Q: What does r2SCAN+rVV10 on rescaled PBEsol geometries give for the (223) surface plane of platinum in Fm-3m (stepped surface with (111) terraces, unreconstructed) (remark: not checked against measurements)?
A: The specific surface energy is 2.2 J/m².
When Pt (Fm-3m) is measured, the mean surface energy is 2.28 J/m² (solid at melting point).

Q: What does LDA on r2SCAN+rVV10 geometries give for a substrate-free Hf0.5Zr0.5O2 film 8 cation layers thick, cut parallel to the (110) plane of the monoclinic P21/c crystal (layered Hf/Zr ordering, 3 adsorbed HF per face, 38 Å² surface cell) (remark: not checked against measurements)?
A: The specific surface energy (mean of both faces, relative to the crystal and free HF at 0 K) is -1.1 J/m², the relative energy (references: bulk monoclinic P21/c and free HF, 0 K) is -329.5 meV per cation, the parent bulk phase energy with the monoclinic (P21/c) bulk set to zero is 0.3 meV per cation and the adsorption energy per HF relative to the bare film (negative if favorable) is -2.182 eV.

Task: estimate the r2SCAN+rVV10 result for a free-standing (101) film of 8 cation layers cut from tetragonal (P42/nmc) HfO2 (indexed on a 3.6 × 3.6 × 5.2 Å cell, with 4 H2O taken up on each face per 45 Å² cell) (remark: this method missed its lab check; it may have no barrier to the lower form; only metastable).
Answer: specific surface energy (mean of both faces, relative to the crystal and free H2O at 0 K) -0.3 J/m² and adsorption energy per H2O relative to the bare film (negative if favorable) -1.282 eV